Within r²SCAN, the (110) surface of Nb2WCrC2 (space group P4mm) (4.4 Å film) (remark: doubtful) is found to have a DOS within ~0.2 eV of E_F of 0.598 states/eV per atom.
Substitutional Nb on the Y site in fergusonite YVO4 (1 out of 4) was studied in LAK, where its total spin moment m_s of the cell equals 2 μB and its largest local spin magnetic moment μ_spin equals 0.905 μB.
Within HSE06, the trigonal IrCu3Al6(11-20) surface (space group No. 156) (4.1 Å slab) is found to have a calculated electronic band gap of 0.0 eV.
the tetragonal WO3(101) surface (space group No. 130) (11.0 Å slab) was studied in PBEsol, where its E_vac − E_F equals 5.8 eV. As measured, WO3 (P21/c) has a work function of 6.8 eV (photoemission spectroscopy).
Within PBEsol, a neutral Cu-on-Pt antisite defect in hexagonal BaPt3Cu2 (space group No. 191) (36-atom simulation cell, with respect to the elemental phases) is found to have an energy of formation of 0.6 eV.
A (100) film of Ti2Pd2Ag (about 15 Å thick (on the ordered crystal's own axes)) was studied in HISS (remark: doubtful: the cells may be in different spin or electronic states, so their differences needn't come from the stated change), where its DOS within ~0.2 eV of E_F equals 0.558 states/eV per atom.
the trigonal Pt3SeTe5(10-10) surface (space group No. 157) (18.1 Å slab) was studied in SG4, where its E_vac − E_F equals 4.7 eV.
A neutral Si vacancy (6-fold site) in LaRhSi2 (space group P21/m) (32-atom cell) was studied in PBEsol, where its DOS within ~0.4 eV of E_F equals 0.481 states/eV per atom.
Within r2SCAN+SOC, a neutral missing Ag atom (next to 9 Ag and 3 Cu) in rhombohedral Ag4Cu3 (space group No. 166) (28-atom supercell, Ag-rich conditions) (remark: doubtful: it includes the strain energy of another functional's geometry) is found to have an energy of formation of 0.7 eV.
Within HSE06, orthorhombic TiIr2 (space group No. 62) is found to have a formation enthalpy of -0.9 eV/atom.
Within r2SCAN+D3(BJ)-ATM, a neutral Ga vacancy (site 1 of 2) in Mg3Ga2Si3N8 (space group P-4) (32-atom cell, from the pure elements) (remark: doubtful: it includes the strain energy of another functional's geometry) is found to have an energy of formation of 7.8 eV.
Within HISS, the orthorhombic K2PtSb2(100) surface (space group No. 63) (10.3 Å slab) (remark: doubtful: the cells may differ in a second way, such as a distortion that only some of them made, so their differences needn't come from the stated change) is found to have a calculated minimum direct band gap of 0.318 eV.
A neutral Zr-on-Ag antisite defect in cubic ScZrIrAg (space group No. 216) (32-atom simulation cell, with respect to the elemental phases) was studied in optB86b-vdW (remark: doubtful: it includes the strain energy of another functional's geometry), where its energy of formation equals 0.5 eV.
Substitutional Cd on the In site (next to 2 Ga and 10 In) in monoclinic In6Ga (space group No. 12) (1 out of 24) was studied in HISS, where its DOS within ~0.4 eV of E_F equals 0.329 states/eV per atom.
The (11-20) surface of MgSc4C2S (space group P-6m2) (6.7 Å film) was studied in r2SCAN+D3(BJ), where its surface energy γ equals 1.7 J/m^2.
A neutral Ti-on-Zr antisite defect in a sheet of Zr2TiSe6 (supercell of 36 atoms) was studied in LDA, where its calculated gap between the highest occupied and lowest unoccupied levels equals 0.088 eV.
Ni substituting for Co in MgZrIrCo (space group F-43m) (1 in 8) was studied in PBEsol+DMFT, where its largest persistent d-electron local moment in the paramagnet equals 0.389 μB and its largest instantaneous d-shell magnetic moment equals 1.458 μB.
the monoclinic K2S2O5(010) surface (space group No. 11) (6.1 Å slab) was studied in PBEsol, where its surface energy γ equals 0.3 J/m^2.
Substitutional P on the S site in trigonal TiPtSTe3 (space group No. 156) (1 out of 4) was studied in LDA, where its DOS within ~0.4 eV of E_F equals 0.497 states/eV per atom, its total spin moment m_s of the cell equals 0.001 μB and its largest local spin magnetic moment μ_spin equals 0.002 μB.
A neutral native In interstitial in monoclinic In5Ga2P3Sb4 (space group No. 8) (supercell of 42 atoms) was studied in HSE06, where its calculated gap between the highest occupied and lowest unoccupied levels equals 0.000 eV.
monoclinic PtPd5Cu6 (space group No. 12) was studied in HSE06, where its DOS within ~0.4 eV of E_F equals 0.515 states/eV per atom.
A neutral missing Te atom (site 1 of 4) in monoclinic ordered Zr0.75Ti0.25Te2 (space group No. 12) (supercell of 24 atoms) was studied in optB88-vdW, where its DOS within ~0.4 eV of E_F equals 0.515 states/eV per atom.
Y2Pt4CuGe3 (space group P-4m2) was studied in HSE12, where its DOS within ~0.4 eV of E_F equals 0.369 states/eV per atom.
The (110) surface of Y6AsN2S2 (space group C2/m) (15.9 Å film) was studied in MS-B86bl, where its E_vac − E_F equals 2.6 eV.
Substitutional Sb on the Hf site in orthorhombic NaLaHf2O6 (space group No. 44) (1 out of 8) was studied in LDA (remark: doubtful: it includes the strain energy of another functional's geometry), where its substitution energy E_sub equals 7.7 eV.
Within PBEsol, substitutional Zn on the B site in monoclinic Ga2BAs2Sb (space group No. 8) (1 out of 5) is found to have a substitution energy E_sub of -0.3 eV.
Within MACE-MPA-0 (machine-learned potential), substitutional Cd on the Pd site in MnP-type PdSi (space group No. 62) (1 out of 16) is found to have a substitution energy E_sub of 2.3 eV.
hexagonal Hf3Zr3CoIn2 (space group No. 189) was studied in PBEsol+DMFT, where its largest persistent d-electron local moment in the paramagnet equals 0.089 μB, its largest instantaneous d-shell magnetic moment equals 1.452 μB and its QP mass enhancement equals 1.024.
rhombohedral Ti2Ru3Sb2 (space group No. 160) was studied in SevenNet-0 (machine-learned potential) (remark: without LO-TO splitting), where its highest Γ-point phonon frequency equals 195 cm⁻¹.
Within PBEsol, Si substituting for In in Fe7InN2 (space group Fm-3m) (1 in 4) (remark: doubtful) is found to have a total spin moment m_s of the cell of 43.58 μB.
Within rev-vdW-DF2, substitutional Mg on the Al site in rhombohedral Al6Ge5 (space group No. 167) (1 out of 24) (remark: doubtful: it includes the strain energy of another functional's geometry) is found to have a substitution energy E_sub of 0.2 eV.
Within PBEsol+D3(BJ), substitutional Se on the S site in monoclinic Hg3STe2 (space group No. 5) (dopant: Se, 25%) is found to have a calculated maximum bandgap in the neighbourhood of the Fermi energy of 0.969 eV and a calculated gap between the highest occupied and lowest unoccupied levels of 0.969 eV.